* orthorhombic RuHfSi (Pnma), (100) face, t_film = 6.4 Å: r2SCAN meta-GGA nearest-neighbor distance averaged over all atoms 2.453 Å, vertical distance between the film's topmost and bottommost nuclei 5.953 Å, closest atom–atom distance 2.324 Å
* rhombohedral BiY₂Te (R3̄m), (112̄0) face, t_film = 4.4 Å: r2SCAN meta-GGA nearest-neighbor distance averaged over all atoms 2.984 Å, vertical distance between the film's topmost and bottommost nuclei 3.064 Å, closest atom–atom distance 2.972 Å